At the r2SCAN+rVV10 level, the reaction Ru(tmm)(CO)3 → Ru(tmm)(CO)2* + CO* (Ru(tmm)(CO)3 = tricarbonyl(trimethylenemethane)ruthenium) at a full inhibitor layer of p-toluidine (bound by toluidine → C7H8N* + ½ H2; 4.0 per nm²), less one molecule per cell, on bare Cu(111) (1.48 nm² cell) (remark: the inhibitors move aside, over an unknown barrier) shows a Ru–C distance between the reacting atoms in the transition state of 2.41 angstrom and a C–Cu distance between the reacting atoms in the transition state of 1.88 angstrom. According to rev-vdW-DF2//r2SCAN+rVV10, the reaction Cl* + PH2(tBu) → PH(tBu)* + HCl (PH2(tBu) = (tert-butyl)phosphine) on dimerized (100) face of Si₀.₅Ge₀.₅ (2×1 reconstruction, every dimer atom singly Cl-terminated) (1.22 nm² cell) (remark: r2SCAN+rVV10 missed its lab check on barriers; a lower, reacted state exists; one random arrangement of the alloy) has a ΔE‡ (from the adsorbed state) of 0.74 eV. At the transition-state theory on r2SCAN+rVV10 level, MoCl5 adsorbed on a full inhibitor layer of trimethoxy(propyl)silane (bound by Si(nPr)(OMe)3 + H* → SiC5H13O2* + CH4O; 2.0 per nm²), less one molecule per cell, on amorphous WO₃, OH coverage 4.1 nm⁻² (native WOx model) (1.46 nm² cell, gas at 10 Pa) (remark: not checked against measurements; one patch of a glass that a learned potential made; with estimated vibrations) shows a log₁₀ of the equilibrium fractional surface coverage of the undissociated molecule at 400 °C, reactions excluded of -6.9. At the r2SCAN+rVV10 level, tricarbonyl(2,3-dimethylbutadiene)ruthenium adsorbed on bare Ru(0001) (1.01 nm² cell) shows a shortest Ru_mol···Ru_surf contact of 2.76 angstrom. According to ωB97M-V//r2SCAN+rVV10, the reaction C6H6O3P* + H* → C6H6 + HO3P* at a full inhibitor layer of phenylphosphonic acid (bound by PhPO3H2 + OH* → PC6H5O3* + H* + H2O; 3.3 per nm²) on amorphous HfO₂ with 6.7 OH/nm² (1.19 nm² cell) (remark: r2SCAN+rVV10 missed its lab check on layers' densities and losses; one patch of a glass that a learned potential made) has an activation energy barrier of 2.71 eV. According to transition-state theory on r2SCAN+rVV10, the reaction O-H* + MoO2Cl2 → O-MoO2Cl* + HCl at a full inhibitor layer of pyridine (bound by pyridine → C5H4N* + H*; 2.0 per nm²), less one molecule per cell, on amorphous MoO₃ with an OH density of 4.1 nm⁻², as a model of native Mo oxide (1.46 nm² cell, gas at 10 Pa) (remark: not checked against measurements; a lower path may exist; a structure isn't fully relaxed; from a constrained structure, not a true saddle; its electronic state is in doubt; one patch of a glass that a learned potential made; the constraint may raise the top; with estimated vibrations) has a log10(r_net / s⁻¹) per site at 250 °C, competing reactions neglected of -0.5, a log10(r_net / s⁻¹) per site at 400 °C, competing reactions neglected of -0.6 and a log10(r_net / s⁻¹) per site at 550 °C, competing reactions neglected of -0.7. At the transition-state theory on rev-vdW-DF2//r2SCAN+rVV10 level, the reaction Hf(NMe2)4 → C8H23HfN4* + H* (by C-H scission; Hf(NMe2)4 = tetrakis(dimethylamido)hafnium) at a full inhibitor layer of (dimethylamino)dimethyl(octyl)silane (bound by SiMe2(nOct)(NMe2) → SiC11H26N* + CH3*; 1.3 per nm²), less one molecule per cell, on clean W(110) surface (1.48 nm² cell, gas at 10 Pa) (remark: not checked against measurements; with estimated vibrations) shows an activation energy of the reaction from the adsorbed state, from the local Arrhenius slope at 250 °C of 0.36 eV, a log10(k/s⁻¹) from the adsorbed state at 250 °C of 5.1, a log10 of the reverse rate constant in s⁻¹ at 250 °C of -6.6 and a log10 of the reaction probability per surface collision at 250 °C of -5.5. According to r2SCAN+rVV10, butanethiol adsorbed on bare NiAl(110) (0.92 nm² cell) has a d_min(S_molecule–Ni_surface) of 2.24 angstrom and an adsorbate net charge from Bader analysis of 0.02 e. At the HSE06-D3(BJ)//r2SCAN+rVV10 level, the reaction C4H7O2* + H2O → nPrCOOH + OH* at a full inhibitor layer of butanoic acid (bound by nPrCOOH + OH* → C4H7O2* + H2O; 3.4 per nm²) on amorphous SiO2 with 4.1 OH per nm² (1.45 nm² cell) (remark: r2SCAN+rVV10 missed its lab check on layers' densities and losses; one patch of a glass that a learned potential made; the slab has a lower form) shows a ΔE_rxn (separated reactants → adsorbed products) of -0.77 eV, a ΔE, separated reactants → separated products of 0.37 eV, an E(separated products) − E(separated reactants), with the surface annealed of 0.17 eV and an energy of desorption of the volatile product of 1.14 eV. At the transition-state theory on HSE06-D3(BJ)//r2SCAN+rVV10 level, tricarbonyl(2,3-dimethylbutadiene)ruthenium adsorbed on β-Si₃N₄(0001) surface with 6.0 Cl atoms and 6.0 NH groups per nm² (1.50 nm² cell) (remark: not checked against measurements) shows a log10(k_des/s⁻¹) for molecular desorption at 150 °C of 12.8. According to ωB97M-V//r2SCAN+rVV10, the reaction C10H23Si* + H2 → C10H24Si + H* at a full inhibitor layer of (dimethylamino)dimethyl(octyl)silane (bound by SiMe2(nOct)(NMe2) + H* → SiC10H23* + C2H7N; 2.7 per nm²) on amorphous Al2O3 with 7.2 OH per nm² (1.11 nm² cell) (remark: r2SCAN+rVV10 missed its lab check on layers' densities and losses; one patch of a glass that a learned potential made; the slab has a lower form) has a ΔE_rxn (separated reactants → adsorbed products) of 0.98 eV, a ΔE, separated reactants → separated products of 2.30 eV and an energy of desorption of the volatile product of 1.31 eV. At the transition-state theory on optB88-vdW//r2SCAN+rVV10 level, HfCl4 adsorbed on a full inhibitor layer of aniline (bound by aniline → C6H6N* + ½ H2; 3.4 per nm²) on bare WC(0001), W-terminated (0.88 nm² cell) (remark: not checked against measurements; the layer has a lower form; with estimated vibrations) shows an Arrhenius desorption activation energy of the intact molecule at 250 °C of 0.89 eV, a log10(k_des/s⁻¹) for molecular desorption at 150 °C of 6.9, a log10(k_des/s⁻¹) for molecular desorption at 250 °C of 9.0 and a log10(k_des/s⁻¹) for molecular desorption at 350 °C of 10.3. At the rev-vdW-DF2//r2SCAN+rVV10 level, the reaction Ru(cymene)(chd·H)* + H2 → RuH(cymene)* + chd·H2 on amorphous TiO₂ at an OH density of 4.1 per nm² on which Ru(cymene)(chd) has bound as O-Ru(cymene)(chd·H)* by taking H from a surface O-H* (1.46 nm² cell) (remark: not checked against measurements; one patch of a glass that a learned potential made) shows a ΔE_rxn (separated reactants → adsorbed products) of 0.40 eV, a ΔE, separated reactants → separated products of 1.20 eV, an E(separated products) − E(separated reactants), with the surface annealed of 1.10 eV and an energy of desorption of the volatile product of 0.79 eV. At the r2SCAN+rVV10 level, trimethoxy(propyl)silane adsorbed on clean Co(0001) surface (1.47 nm² cell) shows an adsorption-induced change in cell dipole moment, positive with the positive end outward of 0.94 e Å, a work function change ΔΦ on adsorption of -1.15 eV, a ZPE correction to the adsorption energy of 0.02 eV and a harmonic-limit adsorption entropy at 250 °C, 1 bar of -227 J/(mol K). According to r2SCAN+rVV10, tricarbonyl(1,3-cyclohexadiene)ruthenium adsorbed on native-oxide model for ruthenium consisting of a disordered RuO₂ layer on Ru(0001) with 3.8 OH per square nanometre (1.57 nm² cell) (remark: a lower, reacted state exists; one patch of a glass that a learned potential made) has a d_min(O_molecule–H_surface) of 2.14 angstrom and an adsorbate net charge from Bader analysis of 0.11 e. At the optB88-vdW//r2SCAN+rVV10 level, the reaction Ru(C5H5)Et(CO)* + H2 → RuH(C5H5)(CO)* + C2H6 on AlN(0001), with NH2 on three in four of the top Al atoms and NH3 on the rest, carrying the product of RuCpEt(CO)2 → Ru(C5H5)Et(CO)* + CO (1.00 nm² cell) (remark: not checked against measurements; the polar slab has an unscreened field; the precursor's own reaction is doubtful) shows a ΔE, separated reactants → separated products of -0.78 eV. According to transition-state theory on HSE06-D3(BJ)//r2SCAN+rVV10, dicarbonyl(cyclopentadienyl)(ethyl)ruthenium adsorbed on OH-covered wurtzite CoO(0001) (5.7 bridging OH/nm²) as a model for the native oxide on Co (1.40 nm² cell, gas at 10 Pa) (remark: not checked against measurements) has a log₁₀ of the equilibrium fractional surface coverage of the undissociated molecule at 250 °C, reactions excluded of -6.6. According to r2SCAN+rVV10, an inhibitor layer of (dimethylamino)dimethyl(3,3,3-trifluoropropyl)silane (bound by SiMe2(C2H4CF3)(NMe2) → SiC7H15NF3* + ½ H2) on clean Mo(110) surface (1.54 nm² cell, 0.7 molecules per nm²) has a fraction of surface area covered by the molecules' vdW spheres of 0.36, a diameter of the widest gap between adsorbed molecules of 7.4 angstrom and an average height of each molecule's highest atom above the surface of 5.4 angstrom. At the r2SCAN+rVV10 level, the reaction Hf(NMe2)4 → C8H23HfN4* + H* (by C-H scission, on the surface's metal atoms; Hf(NMe2)4 = tetrakis(dimethylamido)hafnium) at a full inhibitor layer of (dimethylamino)trimethylsilane (bound by SiMe3(NMe2) → SiC5H14N* + ½ H2; 1.9 per nm²), less one molecule per cell, on bare c-TaN(100) (distorted) (1.54 nm² cell) (remark: not checked against measurements; the ideal slab's distortion is peculiar to this cell) shows a ΔETS (vs. separated reactants) of -0.49 eV, a ΔE‡ (from the adsorbed state) of 1.22 eV and a transition-state energy difference between the inhibited and uninhibited surfaces (inhibited − uninhibited, each at its best site) of 2.93 eV. According to rev-vdW-DF2//r2SCAN+rVV10, the reaction [C2H4S2]H* + MoO2Cl2 → [C2H4S2]MoO2Cl* + HCl at a full inhibitor layer of 1,2-ethanedithiol (bound by ethanedithiol → C2H5S2* + ½ H2; 3.4 per nm²) on TiN (100), bare (1.78 nm² cell) (remark: not checked against measurements; a higher saddle may lie on the way; an unconfirmed saddle; the reference layer relaxed to a lower form) has a ΔETS (vs. separated reactants) of -0.91 eV and a ΔE‡ (from the adsorbed state) of 0.79 eV. At the rev-vdW-DF2//r2SCAN+rVV10 level, the reaction O-H* + Ru(EtCp)2 → O-Ru(EtCp)* + EtCpH (Ru(EtCp)2 = bis(ethylcyclopentadienyl)ruthenium) at a full inhibitor layer of butanethiol (bound by BuSH + OH* → C4H9S* + H2O; 5.8 per nm²) on hydroxylated hexagonal La₂O₃(0001) (10.0 OH/nm²) (1.20 nm² cell) (remark: not checked against measurements; crowded by its periodic images; from a constrained structure, not a true saddle; the slab has a lower form; the surface has many forms, and lower ones may exist) shows a ΔE‡ (from the adsorbed state) of 12.77 eV. According to transition-state theory on optB88-vdW//r2SCAN+rVV10, the reaction MoO2Cl2 → MoOCl2* + O* at a full inhibitor layer of aniline (bound by aniline → C6H6N* + H*; 4.5 per nm²) on clean TiSi₂(001) with the C54 structure (1.57 nm² cell, gas at 10 Pa) (remark: not checked against measurements; from a constrained structure, not a true saddle; the slab has a lower form; the top may be a constrained point on the way into the layer; with estimated vibrations) has a log10(k/s⁻¹) from the adsorbed state at 400 °C of 1.0. At the transition-state theory on HSE06-D3(BJ)//r2SCAN+rVV10 level, the reaction O-H* + MoCp2H2 → O-MoH2(C5H5)* + CpH (MoCp2H2 = bis(cyclopentadienyl)dihydridomolybdenum) on amorphous Ta₂O₅ with 4.7 OH/nm² (1.27 nm² cell, gas at 10 Pa) (remark: r2SCAN+rVV10 missed its lab check on sticking probabilities; one patch of a glass that a learned potential made; the slab has a lower form; with estimated vibrations) shows a log10(r_net / s⁻¹) per site at 150 °C, competing reactions neglected of -15.2, a log10(r_net / s⁻¹) per site at 250 °C, competing reactions neglected of -9.9, a log10(r_net / s⁻¹) per site at 350 °C, competing reactions neglected of -7.8 and a log10(r_net / s⁻¹) per site at 450 °C, competing reactions neglected of -6.8.